Computed values

At the PET-OMat-S (machine-learned potential) level, TiCrC2 (R-3m) (remark: without LO-TO splitting) shows a highest zone-center phonon frequency of 690 cm-1. At the EAM (force field) level, trigonal TiCuAl (P3m1, No. 156) shows an elastic constant C44 of 28.69 GPa, a Poisson's ratio (Hill average) of 0.336, a longitudinal speed of sound in a polycrystal of 5.229 km/s, a transverse speed of sound in a polycrystal of 2.600 km/s and an elastic Debye temperature of 346.7 K. At the HSE06@PBE level, zinc-blende InP (F-43m) (+2% biaxial strain in the (111) plane, other dimensions held) shows a calculated smallest direct gap of 0.993 eV. In the lab, unstrained InP (F-43m) shows a band gap of 1.41 eV. According to DFT (PBEsol), TiTaMo2 (Fm-3m) has a volume of 15.8 Å³/atom. At the RPBE level, rhombohedral ScYAl2N4 (R3m, No. 160) shows a formation energy of -1.16 eV/atom. According to DFT (PBEsol), merenskyite (palladium ditelluride) (uniaxially strained by -4.5% along [11-20]) has a calculated band gap of 0.00 eV. Experiment gives unstrained PdTe2 (C6, P-3m1) a band gap of 0 eV (a metal, no gap). According to DFT (r2SCAN), tetragonal yttrium nickel borocarbide (YNi2B2C) (I4/mmm, No. 139) ((001) in-plane biaxial strain of -1%) has a calculated band gap of 0.00 eV. Measurements on unstrained YNi2B2C (I4/mmm) find a band gap of 0 eV (a metal, no gap). According to DFT (PBEsol), cubic ordered Sr0.75Ca0.25O (Pm-3m, No. 221) has a bulk modulus of 98 GPa.